Computed values

[RS-DDH] melilite-type Ba2CoGe2O7, neutral H_i, 24-atom cell: computed widest gap near the Fermi level = 3.018 eV, computed gap between filled and empty levels = 3.018 eV, net spin moment of the cell = 5 μB, largest spin moment on one atom = 2.601 μB